Calculated properties

[HSE06//r2SCAN+rVV10] H-adsorbed β-Si3N4(10-10) (4.5 atoms/nm² added to the pristine surface), reaction 1/2 H2(g) → H(surface), 1.32 nm² surface cell (remark: not checked against measurements; a rebuilt layer, which a real surface needn't reach): avg. reaction energy, zero to current coverage = -1.72 eV, interval-averaged reaction energy (coverage from 3.0/nm² to the current coverage) = -1.76 eV
[r2SCAN+rVV10] F-covered GaAs(110) at a coverage of 4.4 F atoms/nm², starting from the clean surface, reaction F(g) → F(surface), 1.35 nm² surface cell (remark: this method missed its lab check on metals; a rebuilt layer, which a real surface needn't reach): avg. reaction energy, zero to current coverage = -4.39 eV
[RPBE//r2SCAN+rVV10] initially bare Au(111), after adsorbing 4.6 O per nm², reaction O(g) → O(surface), 0.87 nm² cell (remark: r2SCAN+rVV10 missed its lab check; a rebuilt layer, which a real surface needn't reach): avg. reaction energy, zero to current coverage = -2.52 eV
[RPBE//r2SCAN+rVV10] surface formed by adsorbing 4.4 HCl per nm² on hydroxylated MgO(111) with 13.1 bridging OH groups per nm², reaction HCl(g) → HCl(surface, split or whole), 0.92 nm² surface cell (remark: not checked against measurements; a rebuilt layer, which a real surface needn't reach): avg. reaction energy, zero to current coverage = -0.37 eV, interval-averaged reaction energy (coverage from 2.2/nm² to the current coverage) = -0.22 eV
[RPBE//r2SCAN+rVV10] Cl-covered Ta(110) at a coverage of 1.1 Cl atoms/nm², starting from the clean surface, reaction Cl(g) → Cl(surface), 0.92 nm² surface cell (remark: r2SCAN+rVV10 missed its lab check): avg. reaction energy, zero to current coverage = -4.19 eV
[HSE06//r2SCAN+rVV10] HCl/Ge(100) at a coverage of 6.3 HCl per nm², starting from the clean p(2×2) buckled-dimer surface, reaction HCl(g) → HCl(surface, split or whole), 1.28 nm² surface cell (remark: r2SCAN+rVV10 missed its lab check on metals; a rebuilt layer, which a real surface needn't reach): interval-averaged reaction energy (coverage from 4.7/nm² to the current coverage) = -0.30 eV
[HSE06//r2SCAN+rVV10] initially bare Cu2O(111), after adsorbing 9.7 HBr per nm², reaction HBr(g) → HBr(surface, split or whole), 1.24 nm² cell (remark: not checked against measurements; a rebuilt layer, which a real surface needn't reach): avg. reaction energy, zero to current coverage = -1.44 eV, interval-averaged reaction energy (coverage from 7.3/nm² to the current coverage) = -0.89 eV
[r2SCAN+rVV10] F-covered W(100) at a coverage of 5.0 F atoms/nm², starting from the clean surface, reaction F(g) → F(surface), 0.80 nm² surface cell (remark: this method missed its lab check; r2SCAN+rVV10's magnetism here may be an artefact): avg. reaction energy, zero to current coverage = -5.65 eV
[rev-vdW-DF2//r2SCAN+rVV10] Si(111) slab with F surface coverage of 5.2 atoms per square nanometre, built from the bare (2×2) surface with adatoms and rest atoms, reaction HF(g) → F(surface) + 1/2 H2(g), 1.53 nm² surface cell (remark: r2SCAN+rVV10 missed its lab check on metals; a rebuilt layer, which a real surface needn't reach): avg. reaction energy, zero to current coverage = -1.81 eV
[r2SCAN+rVV10] Br-substituted m-WO3(001), initially bare, with 5.5 O per nm² removed and 2 Br added for each, reaction O(surface) + Br2(g) → 2 Br(surface) + 1/2 O2(g), 1.08 nm² surface cell (remark: not checked against measurements; a rebuilt layer, which a real surface needn't reach): avg. reaction energy, zero to current coverage = 1.17 eV
[RPA@PBEsol//r2SCAN+rVV10] H-covered GaN(10-10) at a coverage of 18.3 H atoms/nm², starting from the clean surface, reaction 1/2 H2(g) → H(surface), 0.99 nm² surface cell (remark: not checked against measurements; a rebuilt layer, which a real surface needn't reach): avg. reaction energy, zero to current coverage = -0.48 eV
[rev-vdW-DF2//r2SCAN+rVV10] O-covered Pd(111) at a coverage of 5.1 O atoms/nm², starting from the clean surface, reaction 1/2 O2(g) → O(surface), 0.79 nm² surface cell (remark: r2SCAN+rVV10 missed its lab check; a rebuilt layer, which a real surface needn't reach; its electronic state is in doubt; r2SCAN+rVV10's magnetism here may be an artefact): avg. reaction energy, zero to current coverage = -1.29 eV, interval-averaged reaction energy (coverage from 3.8/nm² to the current coverage) = -0.94 eV
[r2SCAN+rVV10] F-covered Ir(100) at a coverage of 20.4 F atoms/nm², starting from the clean surface, reaction F(g) → F(surface), 1.18 nm² surface cell (remark: this method missed its lab check; a rebuilt layer, which a real surface needn't reach): avg. reaction energy, zero to current coverage = -3.30 eV
[RPBE//r2SCAN+rVV10] S-covered Nb(110) at a coverage of 9.8 S atoms/nm², starting from the clean surface, reaction 1/2 S2(g) → S(surface), 0.92 nm² surface cell (remark: r2SCAN+rVV10 missed its lab check; a rebuilt layer, which a real surface needn't reach): avg. reaction energy, zero to current coverage = -2.99 eV, interval-averaged reaction energy (coverage from 6.5/nm² to the current coverage) = -2.21 eV
[RPBE//r2SCAN+rVV10] O-covered ZrN(100) at a coverage of 7.2 O atoms/nm², starting from the clean surface, reaction 1/2 O2(g) → O(surface), 0.84 nm² surface cell (remark: not checked against measurements; a rebuilt layer, which a real surface needn't reach; the slab may be too thin): avg. reaction energy, zero to current coverage = -3.72 eV, interval-averaged reaction energy (coverage from 4.8/nm² to the current coverage) = -3.67 eV
[rev-vdW-DF2//r2SCAN+rVV10] Cl-covered Ru(10-10) at a coverage of 17.4 Cl atoms/nm², starting from the clean surface, reaction 1/2 Cl2(g) → Cl(surface), 0.92 nm² surface cell (remark: r2SCAN+rVV10 missed its lab check; a rebuilt layer, which a real surface needn't reach; its electronic state is in doubt; r2SCAN+rVV10's magnetism here may be an artefact): avg. reaction energy, zero to current coverage = -1.37 eV, interval-averaged reaction energy (coverage from 13.1/nm² to the current coverage) = -0.38 eV
[RPBE//r2SCAN+rVV10] SnO2(110) (rutile, initially clean) following 1:2 O-to-Br exchange of 1.6 O/nm², reaction O(surface) + Br2(g) → 2 Br(surface) + 1/2 O2(g), 1.29 nm² surface cell (remark: not checked against measurements; sensitive to the slab's thickness): avg. reaction energy, zero to current coverage = -0.13 eV
[rev-vdW-DF2//r2SCAN+rVV10] (111)-oriented bixbyite Y2O3 with 0.5 oxygen atoms per nm² of its clean surface exchanged for bromine at 2 Br per O, reaction O(surface) + Br2(g) → 2 Br(surface) + 1/2 O2(g), 1.94 nm² surface cell (remark: not checked against measurements): avg. reaction energy, zero to current coverage = -2.06 eV
[r2SCAN+rVV10] initially bare tetragonal SrTiO3(001), SrO-ended, after replacing 7.4 O per nm² by 2 Cl each, reaction O(surface) + 2 HCl(g) → 2 Cl(surface) + H2O(g), 1.21 nm² cell (remark: not checked against measurements; a rebuilt layer, which a real surface needn't reach): avg. reaction energy, zero to current coverage = -2.07 eV, interval-averaged reaction energy (coverage from 5.0/nm² to the current coverage) = -1.16 eV
[RPBE//r2SCAN+rVV10] initially bare 4H-SiC(11-20), after adsorbing 29.8 O per nm², reaction 1/2 O2(g) → O(surface), 1.07 nm² cell (remark: r2SCAN+rVV10 missed its lab check on metals; a rebuilt layer, which a real surface needn't reach): avg. reaction energy, zero to current coverage = -3.05 eV, interval-averaged reaction energy (coverage from 22.4/nm² to the current coverage) = -3.03 eV
[RPBE//r2SCAN+rVV10] hydroxylated α-Al2O3(1-102), with 4.1 terminal OH and 4.1 bridging OH per nm², after adsorbing 6.6 HCl per nm², reaction HCl(g) → HCl(surface, split or whole), 1.22 nm² surface cell (remark: not checked against measurements; a rebuilt layer, which a real surface needn't reach; the starting surface has a lower form): avg. reaction energy, zero to current coverage = -0.68 eV, interval-averaged reaction energy (coverage from 4.9/nm² to the current coverage) = 0.06 eV
[r2SCAN+rVV10] surface formed by adsorbing 14.2 N per nm² on clean NiSi(010) (Miller indices in the Pnma cell whose shortest axis is b), reaction 1/2 N2(g) → N(surface), 1.13 nm² surface cell (remark: not checked against measurements; a rebuilt layer, which a real surface needn't reach; the starting surface has a lower form): avg. reaction energy, zero to current coverage = -1.03 eV, interval-averaged reaction energy (coverage from 10.6/nm² to the current coverage) = -1.17 eV
[rev-vdW-DF2//r2SCAN+rVV10] clean Si0.5Ge0.5(100)-p(2×2) with asymmetric dimers after uptake of 3.3 Cl/nm², reaction Cl(g) → Cl(surface), 1.23 nm² surface cell (remark: r2SCAN+rVV10 missed its lab check on metals; one random arrangement of the alloy): avg. reaction energy, zero to current coverage = -3.80 eV
[r2SCAN+rVV10] initially bare cubic TaN(100), after replacing 7.8 N per nm² by 2 O each, reaction N(surface) + 2 H2O(g) → 2 O(surface) + NH3(g) + 1/2 H2(g), 0.77 nm² surface cell (remark: not checked against measurements; a rebuilt layer, which a real surface needn't reach; r2SCAN+rVV10's magnetism here may be an artefact; the slab may be too thin; the starting surface has a lower form): avg. reaction energy, zero to current coverage = -2.91 eV, interval-averaged reaction energy (coverage from 5.2/nm² to the current coverage) = -1.86 eV